Computed values

Calculations on a bilayer of PtSSe (Se-Pt-S from the bottom) on H-MoTe2 sliding from AbA BcA to AbA CaB stacking (stacking notation starts at the bottom, capitals mark anions, common in-plane lattice imposed on the layers) with DFT (LDA) (remark: not checked against measurements) yield a lattice constant of 3.526 Å, a change in the electrostatic potential step (vacuum above minus below) of 201.4 mV, a switchable 2D polarization (half the magnitude of the change in the vertical dipole per area) of 0.892 pC/m, a sliding barrier (out of AbA BcA stacking) of 29.04 meV per unit cell, a sliding barrier per area (out of AbA BcA stacking) of 2.697 meV/Å² and a sliding barrier (out of AbA CaB stacking) of 24.77 meV per unit cell.
Calculations on Co(acac)2 adsorbed on Co/Si-terminated CoSi(100) precovered with 6.4 Cl per nm² (1.56 nm² cell, acac: acetylacetonate) with RPBE//rev-vdW-DF2 (remark: the same calculation in rev-vdW-DF2 missed its lab check on clean surfaces; it binds differently on the clean surface) yield a change in adsorption energy from the clean surface (positive if weaker) of 0.37 eV.
With HSE06//r2SCAN+rVV10, we obtain for the reaction N(surface) + 3/2 F2(g) → 3 F(surface) + 1/2 N2(g) on formerly bare GaN(101̄0) after exchanging 4.1 N per nm² for F at 3 F per N (0.99 nm² supercell) (remark: not checked against measurements) a mean reaction energy (from zero up to this coverage) of -10.80 eV.
With PBEsol on HSE06 geometries, we obtain for lead incorporated on the zirconium sublattice in monoclinic zirconium(IV) oxide (space group #14) (charge -1, spin 1/2, about C1 symmetry, nucleus: O with 3 Zr at 2.13 to 2.23 Å and 1 Pb at 2.38 Å, 2.38 Å from the atom with the most spin) (remark: this charge is never the stable one) an isotropic ¹⁷O hyperfine coupling a of -24.2 MHz, an axial ¹⁷O hyperfine coupling b (A∥ = a + 2b) of -9.58 MHz, a quadrupole coupling eQVzz/h of ¹⁷O of -1.06 MHz and a net spin on the atom (in its Voronoi cell) of 0.069 electrons.